Computed values

formula; space group; method; result
LaRh2P2; P4/nmm; r²SCAN; "interband part of Im ε(ω) at a photon energy of 3 eV 13; interband part of Im ε(ω) at a photon energy of 5 eV 9.5"
Ag₂InGa; R3m; r²SCAN; "interband part of Im ε(ω) at a photon energy of 0.5 eV 84; interband part of Im ε(ω) at a photon energy of 0.75 eV 61; interband part of Im ε(ω) at a photon energy of 1 eV 42; interband part of Im ε(ω) at a photon energy of 1.25 eV 30; interband part of Im ε(ω) at a photon energy of 1.5 eV 22; interband part of Im ε(ω) at a photon energy of 2 eV 15"
BaAlSi; P6₃/mmc; r²SCAN; "interband part of Im ε(ω) at a photon energy of 3 eV 13; interband part of Im ε(ω) at a photon energy of 5 eV 8.3"
CaRh₄In₆; I4̄2m; r²SCAN; "interband part of Im ε(ω) at a photon energy of 3 eV 9.7; interband part of Im ε(ω) at a photon energy of 5 eV 6.6"
TiRh2Zn; P4/mmm; r²SCAN; "interband part of Im ε(ω) at a photon energy of 3 eV 30; interband part of Im ε(ω) at a photon energy of 5 eV 10"
YRhGa₂; Cmcm; r²SCAN; "interband part of Im ε(ω) at a photon energy of 3 eV 11; interband part of Im ε(ω) at a photon energy of 5 eV 9.5"
La₂MnZnC; P4/mmm; r²SCAN; "interband part of Im ε(ω) at a photon energy of 0.5 eV 49; interband part of Im ε(ω) at a photon energy of 0.75 eV 42; interband part of Im ε(ω) at a photon energy of 1 eV 32; interband part of Im ε(ω) at a photon energy of 1.25 eV 24; interband part of Im ε(ω) at a photon energy of 1.5 eV 25; interband part of Im ε(ω) at a photon energy of 2 eV 15"
Ta2Nb2In; C2/m; r²SCAN; "interband part of Im ε(ω) at a photon energy of 0.5 eV 83; interband part of Im ε(ω) at a photon energy of 0.75 eV 62; interband part of Im ε(ω) at a photon energy of 1 eV 49; interband part of Im ε(ω) at a photon energy of 1.25 eV 36; interband part of Im ε(ω) at a photon energy of 1.5 eV 30; interband part of Im ε(ω) at a photon energy of 2 eV 26"
Mg₉ZnIn₂; P4/mmm; r²SCAN; "interband part of Im ε(ω) at a photon energy of 3 eV 5.5; interband part of Im ε(ω) at a photon energy of 5 eV 0.95"
BaMgAu₂; R3̄m; r²SCAN; "interband part of Im ε(ω) at a photon energy of 3 eV 4.0; interband part of Im ε(ω) at a photon energy of 5 eV 4.7"
ScRhCu₄; F4̄3m; r²SCAN; "interband part of Im ε(ω) at a photon energy of 0.5 eV 82; interband part of Im ε(ω) at a photon energy of 0.75 eV 34; interband part of Im ε(ω) at a photon energy of 1 eV 29; interband part of Im ε(ω) at a photon energy of 1.25 eV 41; interband part of Im ε(ω) at a photon energy of 1.5 eV 48; interband part of Im ε(ω) at a photon energy of 2 eV 21"
YPtAg; P-1; r²SCAN; "interband part of Im ε(ω) at a photon energy of 3 eV 13; interband part of Im ε(ω) at a photon energy of 5 eV 7.6"